CH2OH* on Al-terminated NiAl(100) was studied in r2SCAN+rVV10//rev-vdW-DF2 (remark: the same calculation in rev-vdW-DF2 missed its lab check), where its formation energy relative to CH4(g), H2O(g) and H2(g) equals -0.02 eV. An O atom (of a hydroxyl; neighbours Ga at 1.85 Å (which has 4 O), Zn at 2.13 Å (5 O); H at 0.981 Å; 0.98 Å from the defect) at interstitial H (charge -1; as a hydroxyl; nearest metals Ga at 2.3 Å, Ga at 2.5 Å, Ga at 2.6 Å, Zn at 2.7 Å and Ga at 2.9 Å) in amorphous oxide of Ga and Zn in the atomic ratio 5:1 was studied in r2SCAN ΔSCF (remark: a learned potential made the glass; metals trap two of the electrons; without the cell's charged background, about 0.2 eV higher per unit of positive charge), where its O 1s XPS binding energy shift vs. the mean over O atoms in the defect-free film equals 0.70 eV. The reaction La(PF3)2* + 3 Cl* → La vacancy + LaCl3(PF3)2(g) at a top La atom (originally bonded to 8 Cl) on LaCl3(10-10) (1.96 nm² cell) was studied in HSE06-D3(BJ)//r2SCAN+rVV10 (remark: not checked against measurements; a state may be metastable), where its energy cost of releasing the etch product from the surface into the gas phase equals 4.19 eV. Within ωB97M-V/SMD//B3LYP-D4, the intermediate species in Ge–Si bond rupture via F⁻ attack on GeH2(SiH3)-SiH3 (a molecular model of SiGe) in aqueous medium (1 further explicit water, etchant at 1 mol/L, direct path with no adduct; at this point: with the bond broken and a new group on the center) is found to have a q_IAO(central Ge) of 0.69 e and a net atomic charge of the leaving Si from IAO population analysis of -0.29 e. Within DD-PBE0, oxygen vacancy in amorphous Ga–Zn–O (Ga:Zn = 1:5) (E_F at the CBM, referenced to ½O2) (remark: a learned potential made the glass; not checked against measurements) is found to have a standard deviation among samples of the formation energy at the energetically most favorable site, charge +2 of 0.35 eV. Within TASK on r2SCAN geometries, Cd-substituted cubic BN (F-43m) ([Cd] = 5.3×10²¹ cm⁻³, 6.25% of B sites) (without spin-orbit coupling, periodic arrangement of neutral dopant atoms, undoped bulk r2SCAN cell dimensions) (remark: not checked against measurements; its carriers are neither clearly free nor bound) is found to have a CBM shift upon doping, with host-core alignment of 0.361 eV, an unfolded spectral weight of the conduction band minimum of 86 %, a projection of the CBM state onto Cd of 13 % and a minority-spin CBM minus majority-spin CBM of 0.017 eV. Within HSE06 on r2SCAN geometries, an Rh atom inserted into amorphous Hf2Si2O5N2 (lowest-energy site per supercell, averaged over supercells) (remark: not checked against measurements; a learned potential made the glass; charge or spin leaves the guest in some cells) is found to have a triple donor level (3+/2+) above E_v of 1.34 eV. Copper substituting for silicon in beta-carborundum (3C polytype, charge -2, spin 1/2, about C1 symmetry, nucleus: Cu with 4 C at 2.01 to 2.04 Å, part of the defect and with the most spin) was studied in PBEsol on HSE06 geometries, where its local spin population from Voronoi analysis equals 0.302 electrons. interstitial oxygen near the interfaces of SiO2 with the two polar faces of Al0.25Ga0.75N (0.3 Å into the amorphous SiO2 from interface 2, the N face, (000-1), of Al0.25Ga0.75N against SiO2, bonded to 1 Ga + 1 O + 1 Si at charge +2, bonded to 1 Ga + 1 Si at charge -2) was studied in HSE (remark: one site in one model; the defect moves or rebonds away from this site; not converged with the cell's size; an unsure charge correction; its depth differs with its charge; this method missed its lab check), where its E(0/-2) − E_V, with E_V of Al0.25Ga0.75N equals 2.09 eV, its trap level (0/-2) below E_C of Al0.25Ga0.75N equals 1.63 eV, its (0/-2) charge transition level above the VBM of amorphous SiO2 equals 2.94 eV and its thermodynamic transition level (0/-2), energy below the conduction band minimum of amorphous SiO2 equals 4.53 eV. MoS2 (2H polytype, P63/mmc) containing 7.7×10²⁰ Se atoms per cm³ on 2.08% of its S lattice sites (bulk layered host at its undoped r2SCAN+rVV10 lattice constants, regularly spaced neutral dopants, without spin-orbit effects) was studied in LAK on r2SCAN+rVV10 geometries (remark: not checked against measurements), where its rms electron–impurity matrix element times supercell volume at momentum transfer 1.32 Å⁻¹, 0.00 eV from the band edge equals 21 eV Å³. Within PBEsol ΔSCF on r2SCAN+rVV10 geometries, a C atom (bonded to 3 H and N; one of 10 alike) of intact adsorbed Ta(NMe2)5 on amorphous Al2O3 surface at a coverage of 7.2 OH per nm² (adsorbed at an areal density of 0.45/nm²) (remark: not checked against measurements; one small patch, and a learned potential made the glass; the surface is metastable, as it has a lower form; partly dissociated, with a bond stretched by over 18%; at best metastable, as a reacted form is lower; a bond of the surface opens) is found to have a ΔBE(C 1s) referenced to C with 3 H neighbors and one N neighbor in gaseous Ta(NMe2)5 of -0.41 eV. the surface reaction Ni(CH2CHCH2)2(ads) → Ni(CH2CHCH2)(CH2CHCH)(ads) + H(ads) on Ni/Si-terminated NiSi(111) initially covered with N(CH3)2 at 2.6 per nm² (slab area 1.16 × 10⁻¹⁴ cm² per cell) was studied in harmonic transition-state theory on r2SCAN+rVV10//rev-vdW-DF2 (remark: the same calculation in rev-vdW-DF2 missed its lab check on clean surfaces' barriers; the layer rearranges into a higher form than its reference, and a lower one may exist; any barrier to entering the layer is left out; may be too fast, as any rise to the separated fragments isn't counted), where its log10 γ (reaction probability per gas-phase collision with the surface, no blocking by the layer, 300 °C) equals 0.0.